First-principles data

Within hybrid DFT (HSE06), GdTaO4 (space group I41/a) is found to have a calculated band gap of 6.14 eV. Within hybrid DFT (HSE06), Mg2N4SiTi (space group Pmn21, No. 31) (+1% biaxial strain parallel to (001)) is found to have a calculated band gap of 3.96 eV. Within DFT (PBEsol), B2Al3AsSb4 (space group Cm) is found to have a calculated band gap of 0.00 eV. KMnCl3 (space group Pm-3m) (-3% biaxial strain in the (111) plane, other dimensions held) was studied in PBEsol+U, where its calculated band gap equals 4.32 eV. Al2C2Hf3Ta (space group P-3m1, No. 164) (P-3m1 ordering, 17% unlike pairs) was studied in hybrid DFT (HSE06), where its calculated band gap equals 0.00 eV. Fe3V (space group I4/mmm, No. 139) was studied in LDA+SOC (remark: doubtful), where its calculated band gap equals 0.00 eV. praseodymium bromide (PrBr3) (space group Cmcm, No. 63) was studied in r2SCAN+D3(BJ), where its calculated band gap equals 0.38 eV. Within HSE06@PBE, HgMgS3Zn (space group P3m1, No. 156) is found to have a calculated band gap of 1.93 eV.